Computed values

Within r²SCAN, Ba4Au2WO6 [P-3m1] is found to have a calculated lowest direct bandgap of 2.71 eV.